Computed values

## LaGaSn (No. 156)
r2SCAN meta-GGA results
magnetic moment: 0.00 μB/atom

## GaSe (No. 12)
r2SCAN+rVV10 results
magnetic moment: 0.00 μB/atom

## NaBiTeS (No. 160)
r2SCAN+rVV10 results
magnetic moment: 0.00 μB/atom

## GeSi6C7 (No. 173)
r2SCAN meta-GGA results
magnetic moment: 0.00 μB/atom

## AlNb(P2O7)2 (P21)
r2SCAN meta-GGA results
magnetic moment: 0.00 μB/atom

## Sr3AlO4F (No. 62)
r2SCAN+rVV10 results
magnetic moment: 0.00 μB/atom

## CaCu2Be2Si (No. 65)
DFT (PBEsol) results
magnetic moment: 0.00 μB/atom

## CaC2-II (C2/c)
r2SCAN meta-GGA results
magnetic moment: 0.00 μB/atom

## LiMgAl4V6O16 (No. 166)
r2SCAN meta-GGA results
remark: the magnetic order is undecided
magnetic moment: 0.00 μB/atom

## MnTi3O7 (No. 2)
r2SCAN meta-GGA results
magnetic moment: 0.00 μB/atom

## CuInZrSe2S (P-3m1)
r2SCAN+rVV10 results
magnetic moment: 0.00 μB/atom

## NiPd4Cu (P-3m1)
r2SCAN meta-GGA results
remark: the magnetic order is undecided
magnetic moment: 0.00 μB/atom